Simulation summary

Calculations on Cu(C) in cubic diamond (C) (ground-state structure at each charge state q) with HSE06 yield a transition level above the valence band top at a hydrostatic volume change of -1.5% (0/-1) of 2.732 eV, a transition level above the valence band top at a hydrostatic volume change of +1.5% (0/-1) of 2.705 eV, a transition level above the valence band top at -2% biaxial strain in the (001) plane in the most favourable orientation (0/-1) of 2.404 eV, a transition level above the valence band top at +2% biaxial strain in the (001) plane in the most favourable orientation (0/-1) of 2.326 eV, a transition level above the valence band top at -1% strain under uniaxial stress along [110] in the most favourable orientation (0/-1) of 2.625 eV and a transition level above the valence band top at +1% strain under uniaxial stress along [110] in the most favourable orientation (0/-1) of 2.545 eV.

With HSE06, we obtain for Ir(i) in quartz (SiO2) in P3221, trigonal (ground-state structure at each charge state q) (remark: the supercell may bias an open shell's anisotropy; not checked against measurements) a transition level above the valence band top at a hydrostatic volume change of -1.5% (+1/0) of 4.044 eV, a transition level above the valence band top at a hydrostatic volume change of +1.5% (+1/0) of 3.978 eV, a transition level above the valence band top at -2% biaxial strain in the (001) plane (+1/0) of 4.020 eV, a transition level above the valence band top at +2% biaxial strain in the (001) plane (+1/0) of 3.960 eV, a transition level above the valence band top at -1% strain under uniaxial stress along [100] in the most favourable orientation (+1/0) of 4.018 eV and a transition level above the valence band top at +1% strain under uniaxial stress along [100] in the most favourable orientation (+1/0) of 3.983 eV.